HSE06 + spin-orbit coupling run on BaLaCuSeS2 (space group Cmcm), holes finished: peak thermoelectric power factor per relaxation time at 300 K for a thermopower magnitude of 100 μV/K or more = 7.3 ×10¹⁰ W/(m K² s)